DFT results

[r²SCAN+U] Na4CoTeO6 in P2/c (remark: without LO-TO splitting): highest optical phonon frequency at Γ = 673 1/cm
[r2SCAN meta-GGA] epsilon-Cu3Sn in Pmmn, #59 (remark: without LO-TO splitting): highest optical phonon frequency at Γ = 219 1/cm
[r²SCAN+rVV10] AgCd2GaSe4 in I-42m, #121 (remark: without LO-TO splitting): highest optical phonon frequency at Γ = 242 1/cm
[r2SCAN meta-GGA] TiFeRuSn in F-43m (remark: without LO-TO splitting): highest optical phonon frequency at Γ = 240 1/cm
[r2SCAN meta-GGA] sodium metastannate in C2/c, #15 (remark: without LO-TO splitting): highest optical phonon frequency at Γ = 589 1/cm
[r²SCAN+rVV10] Mo2TeSe3 in P-6m2, #187 (remark: without LO-TO splitting): highest optical phonon frequency at Γ = 349 1/cm
[r²SCAN+rVV10] LaBi5O9 in Cm, #8 (remark: has imaginary modes; without LO-TO splitting): highest optical phonon frequency at Γ = 608 1/cm
[r²SCAN+rVV10] CH2N4 in P1, #1 (remark: without LO-TO splitting): highest optical phonon frequency at Γ = 3286 1/cm
[r²SCAN+rVV10] thallium cadmium chloride in Pnma, #62 (remark: without LO-TO splitting): highest optical phonon frequency at Γ = 245 1/cm
[r2SCAN meta-GGA] CrB-type manganese monoboride (remark: without LO-TO splitting): highest optical phonon frequency at Γ = 746 1/cm
[r2SCAN meta-GGA] CuAlCr4Se8 in F-43m (remark: without LO-TO splitting): highest optical phonon frequency at Γ = 338 1/cm
[r²SCAN+rVV10] Rb6O2Se in P31m, #157 (remark: without LO-TO splitting): highest optical phonon frequency at Γ = 269 1/cm